Simulation summary

| Formula | Space group | Case | Method | Density of states within about 0.4 eV of the Fermi level [states/eV per atom] |
|---|---|---|---|---|
| Hf2ZrNbS8 | #164 | point defect P_{S} (site 1 of 4), 1 in 24 | HSE06+D3(BJ) | 0.196 |